{"formula": "gas-phase dissociation B(OEt)2 → B(OEt) + OEt", "xc": "B2GP-PLYP-D3(BJ)//ωB97X-D3(BJ)", "remark": "not checked against measurements; a structure keeps a stray imaginary mode", "bond dissociation energy at 0 K [eV]": 3.65}
{"formula": "gas-phase dissociation IrCp(CO) → Ir(CO) + Cp", "xc": "B2GP-PLYP-D3(BJ)//ωB97X-D3(BJ)", "remark": "not checked against measurements; a ground state's spin is unsure", "bond dissociation energy at 0 K [eV]": 3.24}